Simulation summary

Calculations on CH4 adsorbed on Al/Co-terminated CoAl(110) precovered with 4.4 AlCl per nm² (0.91 nm² cell) with rev-vdW-DF2 (remark: the program warned about an electronic state) yield a r(C–H) within the adsorbate of 1.10 angstrom.